First-principles data

FeGe (#62) was studied in DFT (r2SCAN), where its ε$_2$^inter(3 eV) equals 13 and its ε$_2$^inter(5 eV) equals 13. NpSr$_2$KO$_5$ (#71) was studied in r2SCAN+U, where its absolute local spin moment on Np including SOC equals 1.71 Bohr magnetons. C6H4N2S4 (P21/c) was studied in r2SCAN+rVV10 shifted to the HSE06 gap, where its threshold energy for direct absorption of 1 per micrometer equals 2.87 eV, its computed absorption onset relative to the band gap equals 0.02 eV, its threshold energy for direct absorption of 10 per micrometer equals 2.94 eV, its direct optical absorption coefficient α at λ = 589 nm equals 0.00 per μm and its limiting efficiency of a 0.5-micrometre-thick solar cell based on the direct absorption spectrum equals 6.1 %. In$_2$Zr (#141) was studied in DFT (r2SCAN), where its bare plasma frequency ω$_{pl}$ equals 3.45 eV, its root-mean-square Fermi velocity equals 5.81 ×10⁵ m/s, its ρ·λ equals 25.3 ×10⁻¹⁶ Ω m², its smallest principal plasma frequency equals 3.17 eV, its Drude plasma energy (maximum over directions) equals 3.58 eV and its best-axis ρλ equals 22.6 ×10⁻¹⁶ Ω m².